First-principles data

1. Al₂O₃(0001) (α phase, clean surface), surface Al atom (bonded to 5 O; 0.7 Å below the adsorbate-free surface's top heavy atom) beside reacted InMe3 (split into CH3In (on O) and 2 × CH3 (on Al)), coverage 0.73 × 10¹⁴ cm⁻²: HSE06 ΔSCF on r2SCAN+rVV10 geometries (remark: its lab check passed, but had no case like this; other products may be lower) XPS chemical shift of Al 2p3/2 from the substrate component -0.12 eV
2. bare RuAl(110), surface Al atom (bonded to 6 Ru and 3 Al, and to F of the adsorbate; level with the adsorbate-free surface's top heavy atom) beside reacted MoF6 (split into F5Mo (on Al and Ru) and F (on Al and Ru)), coverage 1.00 per nm²: r2SCAN ΔSCF on r2SCAN+rVV10 geometries (remark: its lab check passed, but had no case like this; other products may be lower) XPS chemical shift of Al 2p3/2 from the substrate component 0.66 eV, initial-state contribution to the substrate-referenced aluminum 2p3/2 binding-energy shift 0.62 eV, Al 2p3/2 core-level shift from the substrate line (final-state part only) 0.04 eV
3. bare NiAl(110) surface, surface Al atom (bonded to 6 Ni and 2 Al, and to N of the adsorbate; 0.4 Å above the adsorbate-free surface's top heavy atom; one of 2 alike) beside intact adsorbed Hf(NMe2)4, coverage 1.08 × 10¹⁴ cm⁻²: PBEsol ΔSCF on r2SCAN+rVV10 geometries (remark: its lab check passed, but had no case like this) XPS chemical shift of Al 2p3/2 from the substrate component 0.20 eV